Computed values

DSH predicts that Sc2GaAlN4 (space group I-4) (+3% axial strain in the [110] direction) has a theoretical band gap of 4.62 eV. HSE06 gives Ba3PtPd8 (space group R-3m) (on the lattice of Ca3PtPd8) a theoretical band gap of 0.00 eV. r2SCAN gives In4N3P (space group Cm) a theoretical band gap of 0.00 eV. GW (G₀W₀@HSE06) gives ordered AlP0.5As0.5 (space group Pmn21) (+2.4% axial strain in the [010] direction) a theoretical band gap of 2.24 eV. PBEsol+D3(BJ) predicts that C14H12N2O4 (space group P-1) (at 3 GPa) has a theoretical band gap of 1.87 eV. r²SCAN+D3(BJ) gives C32H22Br2O2 (space group P-1) (pressurized to 2 GPa) a theoretical band gap of 2.75 eV. r²SCAN+rVV10+SOC gives C3H9ClSi (space group P21/m) a theoretical band gap of 6.37 eV. DD-RSH-CAM predicts that MoH3F3 (space group R3m) (pressurized to 8 GPa) has a theoretical band gap of 5.78 eV. HSE06 predicts that TiCu2Al (space group P4/mmm) has a theoretical band gap of 0.00 eV. TASK predicts that YSc2Al2N5 (space group I4/mmm) has a theoretical band gap of 0.79 eV. HSE06 predicts that Mn3Se4 (space group P63/m) (no spin) has a theoretical band gap of 0.00 eV. r²SCAN+D4 predicts that C12H4I4O2S4 (space group P-1) (pressurized to 1.5 GPa) has a theoretical band gap of 0.00 eV. HSE12 predicts that Bi2Si3Se9 (space group P63/m) has a theoretical band gap of 2.42 eV. r²SCAN-L predicts that NbRhCu4 (space group F-43m) has a theoretical band gap of 0.00 eV. sX-LDA predicts that WGeO4 (space group Pnna) ((001) plane strained biaxially by +2%, remaining dimensions unchanged) has a theoretical band gap of 1.75 eV. PBEsol predicts that ordered TaW0.8Mo0.2 (space group P4/mmm) (+1.5% axial strain in the [110] direction) has a theoretical band gap of 0.00 eV. r2SCAN predicts that K2BaIrO4 (space group I-4m2) ((001) plane strained biaxially by +2%, remaining dimensions unchanged) (remark: doubtful: two programs disagree under PBEsol) has a theoretical band gap of 1.09 eV. LDA predicts that NbWCoCu (space group Pmm2) has a theoretical band gap of 0.00 eV. HSE06 gives NbCo2NiSi5 (space group P3m1) (+1.5% uniaxial strain along [1-100]) a theoretical band gap of 0.00 eV. r2SCAN gives Fe2PtNiN (space group P4/mmm) (pressurized to 5 GPa) a theoretical band gap of 0.00 eV. BEEF-vdW gives HfWS4 (space group C2/m) a theoretical band gap of 0.00 eV. TASK gives KOsAlH6 (space group P312) a theoretical band gap of 3.59 eV. DSH+SOC predicts that C4H4Cl2HgN2O (space group P21/c) (pressurized to 1.5 GPa) has a theoretical band gap of 5.28 eV. r²SCAN+D3(BJ) predicts that WSeTe (space group P-3m1) has a theoretical band gap of 0.58 eV.